Simulation summary

Crystal; Symmetry; System; observed; Functional; Remark; Result
LuSr2VO6; P4/mmm; -; -; PBEsol; -; density of states within about 0.2 eV of the Fermi energy 0.171 states/eV per atom
Al2NiCo; P4/mmm; -; -; AM05; -; "density of states within about 0.2 eV of the Fermi energy 0.545 states/eV per atom; average Fermi velocity 4.184 10⁵ m/s; DOS spin polarization near EF 11.92 %; maximum local spin moment 0.445 μB"
ZrSnS2; R-3m; external pressure of 2 GPa; -; LDA; -; "density of states within about 0.2 eV of the Fermi energy 0.540 states/eV per atom; average Fermi velocity 5.669 10⁵ m/s"
WMo; Cmmm; -0.8% uniaxial strain along [001]; -; AM05; -; "density of states within about 0.2 eV of the Fermi energy 0.530 states/eV per atom; average Fermi velocity 7.860 10⁵ m/s; energy difference ΔE with respect to the unstrained lattice 1.099 meV per atom; uniaxial stress (tension positive) -2.941 GPa"
Sb2SiO5; Imm2; fixed Sb2CO5 cell; -; vdW-DF2; -; density of states within about 0.2 eV of the Fermi energy 0.056 states/eV per atom
ZrCu2P2; P-3m1; under uniaxial strain of +1.2% in the [0001] direction; -; r2SCAN; -; density of states within about 0.2 eV of the Fermi energy 0.125 states/eV per atom
Pt2Co3Fe3; Pmmm; -; -; vdW-DF-cx; -; "density of states within about 0.2 eV of the Fermi energy 1.078 states/eV per atom; DOS spin polarization near EF -43.77 %; maximum local spin moment 2.692 μB"
Ru2PtNi; P3m1; -1.5% biaxial strain in the (0001) plane, other dimensions held; -; PBEsol; doubtful: the k-mesh, or the interpolation on it, may be too coarse; density of states within about 0.2 eV of the Fermi energy 1.273 states/eV per atom
B2 AuZn; Pm-3m; at 8 GPa; -; r2SCAN; -; "density of states within about 0.2 eV of the Fermi energy 0.218 states/eV per atom; average Fermi velocity 15.53 10⁵ m/s"
ZrNbO4; P-4m2; -2.4% equibiaxial strain in (001); -; PBEsol; -; "density of states within about 0.2 eV of the Fermi energy 0.652 states/eV per atom; energy difference ΔE with respect to the unstrained lattice 24.58 meV per atom; ⟨σ∥⟩ (tension positive) -15.16 GPa"
Al2Cu2Ti3; I4mm; -; -; PBEsol; -; density of states within about 0.2 eV of the Fermi energy 0.705 states/eV per atom
Ir3Cr; Pm-3m; -; -; r2SCAN; -; "density of states within about 0.2 eV of the Fermi energy 0.682 states/eV per atom; average Fermi velocity 5.820 10⁵ m/s; DOS spin polarization near EF 38.84 %; maximum local spin moment 2.504 μB"
C49 zirconium disilicide; -; +0.5% equibiaxial strain in (001); -; LDA; -; density of states within about 0.2 eV of the Fermi energy 0.233 states/eV per atom
Ti2S3Se; P3m1; -; -; rev-vdW-DF2; doubtful; density of states within about 0.2 eV of the Fermi energy 0.205 states/eV per atom
Ag2PbSnS5; P3m1; -; -; vdW-DF-cx; -; density of states within about 0.2 eV of the Fermi energy 0.581 states/eV per atom
iron; Fm-3m; -; Fe (Im-3m): shear modulus 83 GPa (298 K), Young's modulus 211 GPa (electrolytic iron); r2SCAN; doubtful; "density of states within about 0.2 eV of the Fermi energy 1.596 states/eV per atom; average Fermi velocity 3.785 10⁵ m/s; Voigt–Reuss–Hill shear modulus 185.0 GPa; E_Hill 464.2 GPa; elastic tensor component C11 455.2 GPa; elastic tensor component C12 245.2 GPa"
MoHfN2; P-3m1; -1% equibiaxial strain in (0001); -; LDA; doubtful; density of states within about 0.2 eV of the Fermi energy 0.242 states/eV per atom
CuMgO2; P-6m2; -; -; LDA; -; "density of states within about 0.2 eV of the Fermi energy 0.455 states/eV per atom; average Fermi velocity 2.842 10⁵ m/s"
Sr2ZrNbO6; I4/m; -2.4% biaxial strain in the (100) plane; -; PBE; -; "density of states within about 0.2 eV of the Fermi energy 0.237 states/eV per atom; energy difference ΔE with respect to the unstrained lattice 15.88 meV per atom; ⟨σ∥⟩ (tension positive) -7.902 GPa"
SnNbBa2O6; P4/mmm; -2.25% equibiaxial strain in (001); -; PBEsol; -; "density of states within about 0.2 eV of the Fermi energy 0.304 states/eV per atom; energy difference ΔE with respect to the unstrained lattice 11.22 meV per atom; ⟨σ∥⟩ (tension positive) -5.511 GPa"
FeCo2Pt; P2/m; +2.25% shear strain between [010] and [100]; -; PBEsol; -; "density of states within about 0.2 eV of the Fermi energy 0.913 states/eV per atom; average Fermi velocity 2.967 10⁵ m/s; DOS spin polarization near EF -59.69 %; maximum local spin moment 2.660 μB; energy difference ΔE with respect to the unstrained lattice 2.421 meV per atom; shear stress 2.859 GPa"
zirconium ditelluride; P-3m1; ε_biax = +3% in the (0001) plane, all other strains zero; -; PBE+D3(BJ); -; "density of states within about 0.2 eV of the Fermi energy 0.298 states/eV per atom; average Fermi velocity 4.482 10⁵ m/s; energy difference ΔE with respect to the unstrained lattice 13.82 meV per atom; ⟨σ∥⟩ (tension positive) 2.438 GPa"
rutile WO2; P42/mnm; -3% biaxial strain in the (110) plane, other dimensions held; -; PBEsol; -; "density of states within about 0.2 eV of the Fermi energy 0.206 states/eV per atom; ⟨σ∥⟩ (tension positive) -29.79 GPa"
iridium monosilicide; F-43m; external pressure of 12 GPa; -; PBE; -; "density of states within about 0.2 eV of the Fermi energy 0.339 states/eV per atom; average Fermi velocity 9.041 10⁵ m/s"
delta′-dititanium nitride; -; -2% equibiaxial strain in (100); -; PBEsol; -; "density of states within about 0.2 eV of the Fermi energy 0.441 states/eV per atom; energy difference ΔE with respect to the unstrained lattice 13.01 meV per atom; ⟨σ∥⟩ (tension positive) -8.371 GPa"
Mn3MoGe4; R3; -; -; RPBE; -; "density of states within about 0.2 eV of the Fermi energy 0.630 states/eV per atom; DOS spin polarization near EF 12.67 %; maximum local spin moment 2.163 μB"
AgNi2Al; F-43m; -; -; PBEsol; -; "density of states within about 0.2 eV of the Fermi energy 0.570 states/eV per atom; average Fermi velocity 5.658 10⁵ m/s"
bismuth; Fm-3m; -; -; PBE; -; "density of states within about 0.2 eV of the Fermi energy 0.747 states/eV per atom; average Fermi velocity 12.26 10⁵ m/s; elastic tensor component C11 49.18 GPa; elastic tensor component C12 51.20 GPa; elastic tensor component C44 8.62 GPa"
SnHfGe2; R3m; -; -; WC; doubtful; density of states within about 0.2 eV of the Fermi energy 0.170 states/eV per atom
CoNiGeSi; P21/m; -; -; r2SCAN; -; density of states within about 0.2 eV of the Fermi energy 0.334 states/eV per atom
FeMnTe2; -; nanosheet, +2% in-plane uniaxial strain perpendicular to the shortest lattice vector; -; PBE; -; "density of states within about 0.2 eV of the Fermi energy 0.598 states/eV per atom; DOS spin polarization near EF 50.83 %; maximum local spin moment 2.008 μB"
MoHfP2; Imm2; [001] axis strained by -2.4%, remaining dimensions unchanged; -; PBE; -; "density of states within about 0.2 eV of the Fermi energy 0.182 states/eV per atom; average Fermi velocity 3.074 10⁵ m/s; energy difference ΔE with respect to the unstrained lattice 7.974 meV per atom; uniaxial stress (tension positive) -6.549 GPa"